formula	symmetry	case	method	remark	result
TiCr2	-	(10-10) thin film, thickness: approx. 8 Å	optPBE-vdW	-	computed band gap 0.00 eV
monoclinic Sr5Ca2	C2/m	(0 1 0) surface plane, 8.7 Å slab	r2SCAN meta-GGA	-	surface energy 0.39 J/m2
monoclinic Ta4Nb2TiC7	Cm	Ta_Nb[0] (site 2 of 2), simulation box of 42 atoms	DFT (PBEsol)	doubtful	density of states within about 0.4 eV of the Fermi level 0.339 states/eV per atom
GdPt2In	-	(10-10) thin film, roughly 8 Å in thickness, outermost Gd sites occupied by Dy	DFT (PBEsol)	-	magnetic moment 1.46 μB/atom
CaMg6La	P-6m2	-	DFT-LDA	-	density of states within about 0.4 eV of the Fermi level 0.708 states/eV per atom
rhombohedral CaScSe2	R-3m	(10-10) surface plane, 4.5 Å slab	r2SCAN meta-GGA	-	mean distance to the nearest neighbour 2.769 Å; distance between the film's outermost nuclei 3.471 Å; shortest distance between two atoms 2.663 Å
rhombohedral Hf2PtNiSi2	R3m	(11-20) surface plane, 10.4 Å slab	HSE06 hybrid DFT	-	electron affinity 3.85 eV
trigonal TiMoSe3Te	P3m1	Te_Ti[0], pure-element reservoirs, 24-atom supercell	DFT-LDA	doubtful: it includes the strain energy of another functional's geometry	formation energy 4.23 eV
tetragonal BaZrN2	P4/nmm	(1 0 0) surface plane, 8.3 Å slab	HLE17	-	electron affinity 1.39 eV
W2V2S5Te3	Pm	-	r2SCAN meta-GGA	-	density of states within about 0.4 eV of the Fermi level 0.500 states/eV per atom
tetragonal Pd5Ni	P4/mmm	(1 1 0) surface plane, 5.8 Å slab	BEEF-vdW	-	density of states within about 0.2 eV of the Fermi level 1.712 states/eV per atom; spin polarisation near the Fermi level -44.89 %; largest spin moment on one atom 0.940 μB
rocksalt TaC	-	S_C, substituted fraction x = 1/27	r2SCAN meta-GGA	-	density of states within about 0.4 eV of the Fermi level 0.314 states/eV per atom
monoclinic Sr2Cu2ZrSe5	C2/m	V_Cu[0], pure-element reservoirs, 30-atom supercell	PET-OMat-S (machine-learned potential)	-	formation energy 0.39 eV
rhombohedral Zr2WTi2C5	R3m	-	OFR2	-	density of states within about 0.4 eV of the Fermi level 0.256 states/eV per atom
CaY2HfP4	P2/m	neutral Hf-on-Y antisite (site 1 of 2), 32-atom cell	DFT (PBEsol)	-	density of states within about 0.4 eV of the Fermi level 0.167 states/eV per atom
trigonal BaBAsO5	P3121	V_O[0] (next to 1 As), simulation box of 24 atoms	HSE06 hybrid DFT	-	computed widest gap near the Fermi level 5.622 eV; computed gap between filled and empty levels 5.622 eV